Simulation summary

We ran r²SCAN on a (11-21)-oriented surface of hexagonal GaPtZr [P-62c] and found that its E_surf is 1.9 J/m2.
We ran r²SCAN+rVV10 on I-42d ZnSnP2(100) on Pm-3m SrTiO3(100), fit 2 and found that its work of separation is 0.432 J/m2, its closest atomic contact across the interface is 2.70 Å and its dipole-induced potential shift at the interface is -0.735 eV.